DFT results

formula, space group, system, theory, remark, result
dissociation of adsorbed SiF2N(CH3)2 into adsorbed SiFN(CH3)2 and an adsorbed F atom on Si-terminated PtSi(011) (axes b < a < c), -, -, rev-vdW-DF2, this method missed its lab check, activation barrier from the adsorbed reactant 0.95 eV
OH-terminated α-cristobalite SiO2(101) with 4.9 single Si-OH groups per nm², -, "band of the bend of CH bonded to two C (the 4th highest in wavenumber of 7 such; 2 modes per cell) at the reacting site after the step O-H* + SiPh(OMe)3 → O-SiPh(OMe)2* + MeOH, 1.6 nm² surface cell", r2SCAN+rVV10, not checked against measurements; the product may have lower forms, "infrared intensity (per cell, field normal to the surface) 0.0 km/mol"
gas-phase dissociative electron attachment e⁻ + InH2(NEtMe) → InH2⁻ + NEtMe, -, -, CCSD(T)//ωB97X-D3(BJ), not checked against measurements, thermochemical threshold energy at 0 K 1.38 eV
gaseous Zr(OEt)3, -, name: triethoxozirconium, ωB97X-D3(BJ), -, Hirshfeld charge on the Zr atom 0.64 e; Hirshfeld charge on each ethoxo ligand -0.21 e; Hirshfeld spin population on the Zr atom 0.95; Hirshfeld spin population on each ethoxo ligand 0.02
vacuum-separated HfO2 (111) slab containing 2 cation planes and constructed from the non-centrosymmetric orthorhombic structure (space group Pca2_1), -, "P along c, 1 F⁻ adsorbed on the P+ surface and 1 F substituting for O on the P− surface per 45 Å²", r2SCAN+rVV10, not checked against measurements, change from the bulk in the spacing between cation layers 1 and 2 (counted from the polarization's positive face) -0.2 %
CH3-terminated Si(111) (one CH3 per surface Si atom), -, "band of the symmetric C-H stretch of CH3 bonded to Si (9 modes per cell), 1.2 nm² surface cell", DFT (PBEsol), -, harmonic wavenumber (intensity-weighted mean) 2943 cm-1
gaseous SCl3, -, name: sulfur trichloride, B2GP-PLYP-D3(BJ)//ωB97X-D3(BJ), not checked against measurements, vertical ionization energy 9.45 eV; vertical electron affinity 2.75 eV; anion vertical detachment energy 4.29 eV
rhombohedral (R3m) InGaZnO4 in which 6.25% of the Zn is replaced by Ge ([Ge] = 7.7×10²⁰ cm⁻³), -, "crystalline, separate Ga and Zn layers, periodic dopants (q = 0), undoped r2SCAN cell, w/o SOC", TASK on r2SCAN geometries, the same calculation in HSE06 missed its lab check, optical effective mass along c (undoped host with as many electrons in rigid bands) 0.655 m_e; optical effective mass perpendicular to c (undoped host with as many electrons in rigid bands) 0.456 m_e
gas-phase reaction Si(CH3)3(N(CH3)2) + Si(OH)(OSiH3)3 → Si(OH)(CH3)3 + Si(OSiH3)3(N(CH3)2), -, second reactant: a molecular model of a lone silanol; surface modeled: silica, PW6B95-D3(BJ)//ωB97X-D3(BJ), not checked against measurements, reaction enthalpy at 298 K -8.4 kJ/mol
bare amorphous InGaZnO4, -, "surface Zn atom (bonded to 3 O, and to O of the adsorbate; 1.6 Å below the adsorbate-free surface's top heavy atom) beside intact adsorbed hexafluoroacetylacetone (enol), coverage 0.86 per nm²", r2SCAN+rVV10, "one small patch, and a learned potential made the glass; at best metastable, as a reacted form is lower; a bond of the surface opens", shortest bond length Zn-O 1.89 Å; longest bond length Zn-O 2.01 Å; bond length Zn-O (to the adsorbate) 1.99 Å
"Mo adatom on free-standing graphene with a H-passivated six-atom pore (one ring missing), one H on each of the 6 rim atoms", -, -, HSE06+rVV10 on r2SCAN+rVV10 geometries, not checked against measurements; assumes that the spin changes freely, barrier to pass through the sheet from where it lands 3.37 eV
"Ge:Hf0.5Zr0.5O2, monoclinic P21/c, with Ge on 6.25% of cation sites and uncompensated V_O on 1.56% of O sites", -, "cell and ions relaxed to zero stress, single Hf15Zr15Ge2O63 SQS cell", hybrid DFT (HSE06), not checked against measurements, mean static permittivity (at fixed strain) 18.0; mean optical permittivity 4.41; lowest principal static permittivity (at fixed strain) 15.8; middle principal static permittivity (at fixed strain) 18.4; highest principal static permittivity (at fixed strain) 19.9
bare Ru(0001) slab, -, "H2 adsorbed on a full inhibitor layer of HCOOH (bound by HCOOH → CHO2* + ½ H2; 7.6 per nm²), 10 Pa gas pressure, 1.57 nm² cell", transition-state theory on r2SCAN+rVV10, this method missed its lab check on layers' densities and losses, "log10 of the equilibrium fractional coverage by the intact molecule, ignoring reactions (250 °C) -7.3"
beta-gallium(III) oxide, C2/m, "C replacing O paired with C replacing O (C_O–C_O), charge -2, at a 3-fold site of O, Ci but nearly C2h symmetry, local vibrational mode: the highest of 3, shared by the defect's C and C", RPBE at r2SCAN's lattice, "its lab check passed, but had no case like this", harmonic wavenumber 923 cm-1
bare C54-TiSi2(001), -, "O atom (bonded to N, and to Ti of the surface) of intact adsorbed NO, coverage 0.64 per nm²", PBEsol ΔSCF on r2SCAN+rVV10 geometries, "not checked against measurements; the thin slab distorts; the surface is metastable, as it has a lower form; at best metastable, as a reacted form is lower", "core-level O 1s binding-energy shift (relative to O bonded to 2 H in gaseous H2O, after adding the adsorbate-free surface's work function) -5.00 eV"
"AlN (wurtzite), Gd content 16.7% of cation sites", -, "(0001) film with εxx = εyy = +1% in the film plane, one Al40Gd8N48 SQS supercell, all dipoles reversed together via the layered hexagonal structure", r2SCAN+rVV10, 4f levels left out, volume per cation site (at the transition state) 21.53 Å³; c/a ratio (at the transition state) 1.436; calculated band gap (at the transition state) 2.32 eV
"aqueous conversion of [Zr(OH)2(H2O)6]²⁺ (dodecahedral, singlet) to [Zr(OH)2(H2O)4]²⁺ (octahedral, singlet)", -, equation balanced using liquid H2O, LC-ωPBE-D3(BJ)/SMD//B3LYP-D4 with no outer waters, not checked against measurements, standard Gibbs energy change at 25 °C -20.5 kJ/mol
gaseous TaCl5(PH3), -, name: pentachloro(phosphine)tantalum, ωB97M-V//ωB97X-D3(BJ), DFT may falsely share the charge between the ion's pieces, change in the cation's energy on relaxing from the neutral's geometry (the cation is in loosely held pieces) -1.10 eV
3C-silicon carbide, -, "Gd replacing Si (Gd_Si), charge state -1, free-carrier scattering neglected", HSE06 (partly with r2SCAN force constants) + T-matrix and Boltzmann transport, "the same calculation in r2SCAN missed its lab check on dopants that give free carriers; the defect's scattering is probably a little low; rough, as it's largely extrapolated to long waves; from a small supercell, whose images affect the defect strongly", lattice thermal conductivity at 300 K (1e21 defects/cm³) 47.2 W/(m K)
oxygen vacancy in amorphous indium–gallium–zinc oxide (In:Ga:Zn atomic ratio 1:1:4), -, "number of atoms: 156, sample index: 5", DFT (r2SCAN), a learned potential made the glass; not checked against measurements; corrected for the glass's own relaxation, long-range migration barrier from the deepest site (charge +2) 1.27 eV
amorphous In-Ga oxide (In:Ga = 1:1), -, "Ga atom (bonded to 4 O; 3.24 Å from the defect) at interstitial H (charge -1; as H on metal; nearest metals In at 1.7 Å, In at 2.0 Å, Ga at 3.2 Å, Ga at 3.5 Å and In at 3.5 Å)", HSE06 on r2SCAN geometries, such values missed their lab check; a learned potential made the glass; usually not the lowest form at this charge; includes a lasting rearrangement of the glass, quadrupole coupling C_Q of ⁷¹Ga -9.9 MHz
"ZnO (wurtzite), Be content 16.7% of cation sites", -, "σ = 0, monodomain, single SQS configuration, Zn40Be8O48", DFT (PBEsol), the same calculation in r2SCAN+rVV10 missed its lab check, "piezoelectric constant d33 9.0 pm/V; piezoelectric constant d31 -4.6 pm/V; piezoelectric constant d15 -10.1 pm/V; piezoelectric constant d33,f of a clamped film (along c) 4.77 pm/V"
CH3-covered Si-terminated NiSi2(111), -, supercell area of 1.15 nm², rev-vdW-DF2, not checked against measurements; the surface itself rearranges, mean adsorption energy per adsorbate (negative if bound) (8.7 per nm²) -2.32 eV; mean adsorption energy per adsorbate (negative if bound) (9.5 per nm²) -2.15 eV
the reaction CNH* → CN* + H* on Mo(111), -, -, optB88-vdW//rev-vdW-DF2, the same calculation in rev-vdW-DF2 missed its lab check, activation barrier from the adsorbed reactant 0.94 eV